formula & space group & system & theory & remark & result \\
\hline
the reaction RhH(PF3)4* + H* → Rh(PF3)4* + H2* on Si-terminated MnP-type RhSi(011) (axes b < a < c) & - & - & optB88-vdW//rev-vdW-DF2 & this method puts whole depositions too far uphill & reaction energy (each species adsorbed separately) -0.32 eV \\
aqueous species CoI(H$_{2}$O)$_{5}$⁺ & - & quartet state, octahedral geometry & ωB97M-V/SMD//B3LYP-D4 with 12 explicit outer waters & - & total intrinsic atomic orbital charge on the outer waters 0.40 e \\
process e⁻ + AlCl(OH)$_{2}$ → AlCl(OH) + OH⁻ (dissociative attachment, gas phase) & - & - & CCSD(T)//ωB97X-D3(BJ) & not checked against measurements & thermochemical threshold energy at 0 K 3.74 eV \\
the reaction RhCl(CO)2* + H* → Rh(CO)2* + HCl* on Al/Rh-terminated RhAl(110) & - & - & rev-vdW-DF2 & this method missed its lab check; only an estimate, as no saddle converged & activation barrier from the separately adsorbed reactants 1.69 eV \\
titanium monosilicide (TiSi) & Pnma, no. 62 & V_Ti-V_Si divacancy & r²SCAN & not checked against measurements; uses lower magnetic states in which it wasn't relaxed & migration volume (along c) -2.8 Å³; Vineyard attempt frequency (along c) 530 THz; magnitude of the saddle's imaginary frequency (along c) 4.9 THz \\
the second transition state in the aqueous cleavage of the Ge-Ge bond of Ge(GeH3)(OH)2-GeH3 (a cluster model of germanium) by two HF & - & 3 further explicit waters, etchant at 1 mol/L, its parts already together, associative path; at this point: Ge-Ge breaks and 3 H transfers & ωB97M-V/SMD//B3LYP-D4 & - & Ge-Ge Wiberg bond order (bond to the leaving group) 0.25; intrinsic atomic orbital charge on the central Ge 1.28 e; intrinsic atomic orbital charge on the leaving Ge -0.28 e \\
free-standing (001) slab of polar orthorhombic (Pca21) Hf$_{0.5}$Zr$_{0.5}$O$_{2}$ with 6 cation layers & - & P$_{s}$ along c, interleaved Hf and Zr atomic layers, H⁺(ads) on the negative surface and NH$_{2}$⁻(ads) on the positive, 1 each per 26 Å² cell & r²SCAN+rVV10 & not checked against measurements; sensitive to the arrangement of H; the k-mesh can miss a band edge & ionisation energy (polarization's positive face) 5.12 eV; ionisation energy (polarization's negative face) 6.35 eV; electron affinity (polarization's positive face) 1.54 eV; electron affinity (polarization's negative face) 2.77 eV; calculated band gap (counting any surface states) 3.58 eV \\
SiF2N(CH3)2 adsorbed on Si-terminated C54-TiSi2(111) & - & - & rev-vdW-DF2 & - & net Bader charge on the adsorbate -0.56 e; work function change on adsorption (one adsorbate per 1.36 nm²) -0.26 eV; highest harmonic wavenumber of the adsorbate 3034 cm-1 \\